| Crystal | Space group | Case | Functional | Result |
|---|---|---|---|---|
| C₂₆H₁₀F₄S₄ | P2₁/c | under 1.5 GPa | rVV10 | lowest optical phonon at the zone centre (negative if imaginary) 25.32 cm⁻¹ |
| MnBr2 | P4/nbm | - | r²SCAN | magnetic moment 0.00 μB per atom |